Simulation summary

formula  symmetry  system  functional  result
Mn2Fe3Ge3  Cmcm, No. 63  -  DFT (r2SCAN)  volume per atom 13.3 Å³/atom
Lu3AlO6  R-3  -  DFT (r2SCAN)  volume per atom 12.4 Å³/atom
NiCu2Be3(10-12)  P-3m1, No. 164  spin-unpolarized  DFT (r2SCAN)  surface formation energy 2.05 J/m²
Th7Ge2Si11  Pm, No. 6  -  DFT (r2SCAN)  volume per atom 21.3 Å³/atom
KTi3Sn2Sb3  P6/mmm, No. 191  -  r2SCAN+rVV10  magnetic moment 0.00 μB/atom
CoAl3  Pnma, No. 62  -  DFT (r2SCAN)  B_0 128 GPa
Cs2CaI4  I4/mmm, No. 139  -  DFT (r2SCAN)  formation energy -1.83 eV per atom
Ca2MgMoO6  P2_1/c, No. 14  -  DFT (r2SCAN)  B_0 149 GPa
α-HfMo2O8(0001)  -  -  r2SCAN+U  surface formation energy 0.13 J/m²
NiZn3  P6_3/mmc, No. 194  -  DFT (r2SCAN)  formation energy -0.17 eV per atom
HfZr3C3  Pm-3m  -  DFT (r2SCAN)  shear elastic modulus 136 GPa; Young's modulus 333 GPa
CaMgTe2  R-3m  -  r2SCAN+rVV10  shallow-donor binding energy in the hydrogenic effective-mass approximation 34.7 meV; hydrogenic donor radius 13.4 Å; static dielectric constant for point-charge screening 15.0